First-principles data

Calculations on K1 Pt2 Zn2 (I4/mmm, No. 139) with r2SCAN yield a density of 9.40 g/cm³, an energy above competing phases of 160 meV/atom, a cohesive energy of 3.38 eV/atom and a states at Fermi level of 0.27 per eV per atom.
With r2SCAN, we obtain for Os4 Si4 Sr1 Th1 (P4/mmm, No. 123) a density of 10.96 g/cm³, an energy above competing phases of 27 meV/atom, a cohesive energy of 6.53 eV/atom and a states at Fermi level of 0.38 per eV per atom.
Experimentally, LaCuOS (P4/nmm) has a density of 6.14 g/cm³ (measured density). With r2SCAN, we obtain for LaCuOS (P4/nmm) a density of 6.15 g/cm³, an energy above competing phases of -21 meV/atom and a cohesive energy of 5.67 eV/atom.
With r2SCAN, we obtain for O6 Pd3 Te1 (R-3, No. 148) a density of 7.62 g/cm³, an energy above competing phases of 110 meV/atom and a cohesive energy of 3.78 eV/atom.
Calculations on Ag1 La1 O2 (R-3m, No. 166) with r2SCAN yield a density of 5.95 g/cm³ and a cohesive energy of 5.49 eV/atom.
Calculations on As2 Ga2 Ge1 (R3m, No. 160) with r2SCAN+rVV10 yield a density of 5.33 g/cm³ and a cohesive energy of 3.58 eV/atom.
With r2SCAN+rVV10, we obtain for Nb1 S3 Tl1 (Pnma, No. 62) a density of 5.71 g/cm³, an energy above competing phases of 1 meV/atom and a cohesive energy of 4.59 eV/atom.
With r2SCAN, we obtain for Cd1 O2 Sr1 (Pmmn, No. 59) a density of 6.45 g/cm³, an energy above competing phases of 16 meV/atom and a cohesive energy of 4.24 eV/atom.
In the lab, ZrSe2 (P-3m1) shows a density of 5.48 g/cm³ (hexagonal). Calculations on 1T-ZrSe2 (P-3m1, No. 164) with optB86b-vdW yield a density of 5.49 g/cm³ and an energy above competing phases of -89 meV/atom.
With r2SCAN, we obtain for TiTaB2 (Amm2) a density of 9.56 g/cm³, an energy above competing phases of -10 meV/atom, a cohesive energy of 7.17 eV/atom and a states at Fermi level of 0.36 per eV per atom.
Calculations on Al4 Na2 O7 (P-3, No. 147) with PBEsol yield a density of 3.28 g/cm³ and an energy above competing phases of 36 meV/atom.
With r2SCAN, we obtain for La2 O9 Se3 (Pnma, No. 62) a density of 5.07 g/cm³, an energy above competing phases of -66 meV/atom and a cohesive energy of 4.97 eV/atom.
Calculations on O9 Sc2 Se3 (P63/m, No. 176) with r2SCAN yield a density of 3.51 g/cm³, an energy above competing phases of -32 meV/atom and a cohesive energy of 4.88 eV/atom.
With r2SCAN, we obtain for Bi1 Nb6 Sn1 (Pm-3, No. 200) a density of 9.70 g/cm³, an energy above competing phases of -2 meV/atom, a cohesive energy of 5.66 eV/atom and a states at Fermi level of 1.15 per eV per atom.
With r2SCAN, we obtain for Cr2Al4SiB2 (Cmmm) a density of 3.91 g/cm³, an energy above competing phases of 106 meV/atom, a cohesive energy of 4.38 eV/atom and a states at Fermi level of 0.38 per eV per atom.
Calculations on La1 Sc1 Te6 (Pmmn, No. 59) with r2SCAN+rVV10 yield a density of 6.51 g/cm³, an energy above competing phases of 47 meV/atom, a cohesive energy of 3.96 eV/atom and a states at Fermi level of 0.27 per eV per atom.
With r2SCAN, we obtain for CsSi8H (P21/m) a density of 2.78 g/cm³, an energy above competing phases of 52 meV/atom and a cohesive energy of 4.05 eV/atom.
With r2SCAN+rVV10, we obtain for S6 Sn4 Ti1 (Cc, No. 9) a density of 4.00 g/cm³ and a cohesive energy of 4.04 eV/atom.
Calculations on Bi1 La1 Te5 (Cmcm, No. 63) with r2SCAN+D4 yield a density of 7.41 g/cm³, an energy above competing phases of 111 meV/atom and a states at Fermi level of 0.27 per eV per atom.
Calculations on Cd1 N4 W2 Zn1 (P-3m1, No. 164) with r2SCAN+rVV10 yield a density of 11.93 g/cm³, a cohesive energy of 5.24 eV/atom and a states at Fermi level of 0.057 per eV per atom.
With PBEsol, we obtain for K2 Se4 Ti1 Zn1 (I-42m, No. 121) a density of 4.16 g/cm³ and an energy above competing phases of 49 meV/atom.
Calculations on Au6 Lu1 Sb8 Sc5 (R3m, No. 160) with r2SCAN+rVV10 yield a density of 8.82 g/cm³, an energy above competing phases of 90 meV/atom, a cohesive energy of 4.20 eV/atom and a states at Fermi level of 0.19 per eV per atom.
With r2SCAN+rVV10, we obtain for In5 Na1 Te8 (I-4m2, No. 119) a density of 5.29 g/cm³, an energy above competing phases of 37 meV/atom and a cohesive energy of 2.93 eV/atom.
Calculations on B9 Os1 Re3 Ru2 (P3m1, No. 156) with r2SCAN yield a density of 12.20 g/cm³, an energy above competing phases of 8 meV/atom, a cohesive energy of 7.00 eV/atom and a states at Fermi level of 0.25 per eV per atom.